Crystal, Symmetry, Case, Theory, Result
NbCu5, F-43m, using the ZrCu5 cell parameters, DFT (PBEsol), electronic density of states near the Fermi level (within about 0.2 eV) 0.522 states/eV per atom; free-carrier plasma energy averaged over all directions 2.097 eV; ρ × λ (directional average) 25.52 10⁻¹⁶ Ω m²
CdMgTe2, P4/mmm, -, DFT (LDA), electronic density of states near the Fermi level (within about 0.2 eV) 0.322 states/eV per atom; Fermi velocity averaged over the Fermi surface 4.414 10⁵ m/s
W3Fe5, P4/mmm, -, optB88-vdW, electronic density of states near the Fermi level (within about 0.2 eV) 0.855 states/eV per atom; spin polarisation near the Fermi level 1.28 %; maximum atom-resolved spin moment 1.977 μ_B
bismuth oxytelluride (Bi2O2Te), I4/mmm, under biaxial strain of +0.8% in the (001) plane, DFT (PBEsol), electronic density of states near the Fermi level (within about 0.2 eV) 0.057 states/eV per atom; elastic strain energy 1.345 meV per atom; ⟨σ∥⟩ (tension positive) 1.355 GPa